Calculations on B₂AsSb in #160 (+0.8% biaxial strain in the (0001) plane) with WC yield a strain energy of 1.921 meV per atom and a mean biaxial stress (tension positive) of 2.321 GPa.